SevenNet-l3i5 (machine-learned potential) predicts that tetragonal ClIn₂O₄Sm [P4/mmm, No. 123] has a lowest optical phonon at the zone centre (negative if imaginary) of -109.2 cm⁻¹. MS0 gives cubic PtYb [Pm-3m, No. 221] a density of states within about 0.2 eV of the Fermi level of 0.198 states/eV per atom and a mean Fermi velocity of 2.957 10⁵ m/s. PBEsol predicts that cubic NiSeTe [P2₁3, No. 198] has a formation energy of -0.27 eV per atom. r2SCAN predicts that orthorhombic NiRhTa₅V [Pmm2, No. 25] has a density of states within about 0.2 eV of the Fermi level of 0.735 states/eV per atom. PET-MAD-S 1.6 (machine-learned potential) gives monoclinic InSSbTe₂ [Cm, No. 8] a formation energy of -0.03 eV per atom. MEAM (force field) predicts that tetragonal CoMn₂Ni₉ [P4/mmm, No. 123] (remark: without LO-TO splitting) has a highest zone-center phonon of 318 cm⁻¹. r2SCAN predicts that orthorhombic IrPtW₂ [Pmmm, No. 47] has a transverse speed of sound in a polycrystal of 2.987 km/s and an elastic Debye temperature of 399.9 K. r²SCAN+D3(BJ) predicts that C9H3BCl4F2N2 [P-1] (at 1.5 GPa) has an electron effective mass of 2.43 electron masses.